{"formula": "Bi2CSc6", "sg": "Fm-3m, #225", "xc": "r2SCAN meta-GGA", "reflectivity (450 nm) [%]": 37, "reflectivity (550 nm) [%]": 36, "reflectivity (633 nm) [%]": 38, "reflectivity (650 nm) [%]": 38}
{"formula": "Sc6BiP2Te3", "sg": "C2/m", "xc": "r2SCAN meta-GGA", "reflectivity (450 nm) [%]": 33, "reflectivity (550 nm) [%]": 35, "reflectivity (633 nm) [%]": 35, "reflectivity (650 nm) [%]": 35}
{"formula": "SrAgAl3", "sg": "I4mm", "xc": "r2SCAN meta-GGA", "reflectivity (450 nm) [%]": 55, "reflectivity (550 nm) [%]": 58, "reflectivity (633 nm) [%]": 59, "reflectivity (650 nm) [%]": 58}
{"formula": "Al2BaCu2", "sg": "I4/mmm, #139", "xc": "r2SCAN meta-GGA", "reflectivity (450 nm) [%]": 61, "reflectivity (550 nm) [%]": 57, "reflectivity (633 nm) [%]": 63, "reflectivity (650 nm) [%]": 62}